LC-ωPBE-D3(BJ)/SMD//B3LYP-D4 predicts that Ta–O bond cleavage in TaO(OH)<sub>2</sub>-OTaO(OH)<sub>2</sub> (a cluster model of Ta<sub>2</sub>O<sub>5</sub>) by Cl⁻ in aqueous solution (1 M etchant, 3 more waters treated explicitly, bond from the metal to the incoming group forms first) (remark: this method missed its lab check; includes the metal's uptake of water; the metal may hold too few waters; forms with a further bridge, which can be much lower, were left out) has a Gibbs energy of the product complex relative to the separated reactants (25 °C) of -41.6 kJ/mol.
optB88-vdW//rev-vdW-DF2 gives CHOH adsorbed on Mo(110) precovered with 3.6 PF3 per nm² (1.12 nm² cell) (remark: the same calculation in rev-vdW-DF2 missed its lab check on clean surfaces) a formation energy (against CH4(g), H2O(g) and H2(g)) of 0.72 eV.
harmonic transition-state theory on RPBE//rev-vdW-DF2 predicts that the reaction Si2Cl6* → SiCl2SiCl3* + Cl* on Si-terminated IrSi(011) (axes b < a < c) precovered with 7.6 Cl per nm² (in-plane cell area 1.57 nm²) (remark: the layer rearranges into a higher form than its reference, and a lower one may exist; may be too fast, as any rise to the separated fragments isn't counted; the reactant is unbound in this method, so this means little) has a log10 of the forward rate constant in s⁻¹ (200 °C) of -36.9, a log10 of the forward rate constant in s⁻¹ (300 °C) of -28.5 and a log10 of the forward rate constant in s⁻¹ (400 °C) of -22.6.
RPBE predicts that Mg at the coincidence boundary between W (001) and TiN (001) (solute coverage 1 atom per 0.80 nm², 8:9 coincidence cell, 45° rotation, TiN strained -0.2% and -0.2%) (remark: the same calculation in r2SCAN missed its lab check; an idealized interface, with no sites tried inside the TiN) has a Rice-Wang change in the work of separation per solute atom (negative if embrittling) (solute on the W fracture surface) of -1.66 eV.